First-principles data

[HSE06] wurtzite gallium nitride, manganese substitutional on gallium neighboring an oxygen substitutional on nitrogen, charge +1, spin 2, about Cs symmetry, nucleus: N with 1 Mn at 1.93 Å and 3 Ga at 1.97 to 1.98 Å, 1.93 Å from the atom with the most spin: principal component of A(¹⁴N) with the smallest absolute value = -1.56 MHz, ¹⁴N A-tensor eigenvalue of intermediate magnitude = -1.69 MHz, largest-magnitude principal component of the nitrogen-14 hyperfine interaction = -6.73 MHz, core-polarization correction to the ¹⁴N Fermi-contact hyperfine coupling = 1.35 MHz
[HSE06] cubic boron nitride, oxygen substitutional on nitrogen neighboring a nitrogen vacancy, charge +1, spin 1/2, about Cs symmetry, nucleus: N with 4 B at 1.54 to 1.56 Å, 2.54 Å from the atom with the most spin, mean of 2 alike (remark: this charge is never the stable one): principal component of A(¹⁴N) with the smallest absolute value = 10.7 MHz, ¹⁴N A-tensor eigenvalue of intermediate magnitude = 10.8 MHz, largest-magnitude principal component of the nitrogen-14 hyperfine interaction = 16.7 MHz, core-polarization correction to the ¹⁴N Fermi-contact hyperfine coupling = -1.41 MHz